Calculated properties

With PBE, we obtain for Ca2TiNbO6 (space group P4/mmm, #123) an enthalpy of formation of -2.93 eV atom⁻¹. With MACE-MPA-0+D3(BJ) (machine-learned potential), we obtain for TiSn2S5Se (space group P3m1, #156) ([0001] axis strained uniaxially by +2.25%) a strain energy Es of 1.109 meV atom⁻¹ and a longitudinal stress in uniaxial tension (+) or compression (−) of 0.710 GPa. Calculations on Mg3ZnSSe3 (space group R3m, #160) with PBE yield a stiffness matrix element C33 of 85.26 GPa, a stiffness matrix element C44 of 16.54 GPa, a Hill-averaged Poisson ratio of 0.332, a polycrystalline longitudinal sound velocity of 4.723 km/s, a transverse elastic wave velocity in the polycrystal of 2.369 km/s and a Debye temperature from elastic constants of 270.1 K. With PET-MAD-S 1.6 (machine-learned potential), we obtain for CuBiO2 (space group Immm) (-2.25% biaxial strain in the (010) plane) a strain energy Es of 9.891 meV atom⁻¹ and an avg. in-plane stress (+ = tension) of -4.520 GPa. With r2SCAN, we obtain for σ-Ta2Al (space group P42/mnm) (at 5 GPa) an average volume per atom of 16.6 Å^3/atom. With PET-OMat-S (machine-learned potential), we obtain for Ti2SiGe3 (space group Cm, #8) an average volume per atom of 17.8 Å^3/atom. Calculations on Y2CoAl8 (space group P4/mmm, #123) (at 15 GPa) with PBE yield a unit cell dimension a of 4.034 angstrom, a lattice parameter c of 10.69 angstrom, a density ρ of 4.319 g/cc, an average distance from each atom to its closest neighbor of 2.637 angstrom, a distance from aluminum to the closest atom in its first coordination shell of 2.378 angstrom and a maximum first-shell Al–neighbour separation r_max of 2.880 angstrom. Calculations on CoCuNiSn (space group F-43m) with PBE yield a D(E) averaged from about 0.2 eV below to about 0.2 eV above EF of 0.871 states/eV per atom, an average vF of 3.476 10⁵ m/s, a spin polarization around the Fermi energy of -27.90 % and a largest on-site spin moment of 0.506 μ_B.